Computed values

| compound | symmetry | system | functional | remark | γ_surf [J/m²] |
|---|---|---|---|---|---|
| beta-MoB | Cmcm | (001) surface, 4.6 Å film | PW91 | doubtful: it includes the strain energy of another functional's geometry | 3.47 |
| L12 Pt₃Fe | - | (111)-oriented surface, thickness t = 6.7 Å | PBEsol | not the ground state | 1.92 |
| D019 Fe3Ge | P63/mmc | (0001) surface, 4.2 Å film | PET-OMat-S (machine-learned potential) | - | 1.56 |
| YSc | P6̄m2, hexagonal | (112̄0)-oriented surface, thickness t = 6.9 Å | PBEsol | - | 1.15 |
| thorium oxyselenide | P4/nmm, tetragonal | (100)-oriented surface, thickness t = 8.0 Å | LDA | doubtful: it includes the strain energy of another functional's geometry | 1.22 |
| B2 MgAu | Pm3̄m, cubic | (110)-oriented surface, thickness t = 16.1 Å | PBE | doubtful: it includes the strain energy of another functional's geometry | 0.77 |
| HfMoN2 | P-6m2 | (11-20) surface, 7.4 Å film | PET-MAD-S 1.6 (machine-learned potential) | - | 2.54 |
| scandium oxide | R3̄c, rhombohedral | (0001)-oriented surface, thickness t = 9.4 Å | MACE-MPA-0+D3(BJ) (machine-learned potential) | - | 1.73 |
| CeRh₂P₂ | P4/nmm, tetragonal | (100)-oriented surface, thickness t = 6.2 Å | PBEsol | - | 1.52 |
| AgCuBr₂ | P3m1, trigonal | (112̄0)-oriented surface, thickness t = 8.3 Å | LDA | doubtful: it includes the strain energy of another functional's geometry | 0.23 |
| AuScO₂ | P6₃/mmc, hexagonal | (101̄0)-oriented surface, thickness t = 13.9 Å | MACE-MPA-0 (machine-learned potential) | - | 0.78 |
| ScGe | Cmcm | (010) surface, 10.0 Å film | PBE | doubtful: it includes the strain energy of another functional's geometry | 0.99 |